Calculated properties

* LiMgCd4Zn5InS12 in P2/m: r2SCAN+rVV10 shear elastic modulus 20 GPa, Young's modulus 53 GPa
* Ca4Y2WO8F4 in P-1: r2SCAN+rVV10 calculated band gap 3.92 eV